DFT (r2SCAN) gives NbLiO3(001) in C2/c (thickness t = 14.7 Å) a theoretical band gap of 3.19 eV. When bulk NbLiO3 (R3c) is measured, the optical gap is 3.8 eV (single crystal, onset of fundamental absorption, approximate).
PBE+D3 predicts that a neutral Al vacancy (4-fold site) in La3Al3N2O6 in Cm (28-atom cell) has a theoretical widest gap near the Fermi level of 1.664 eV and a theoretical gap between filled and empty levels of 0.000 eV.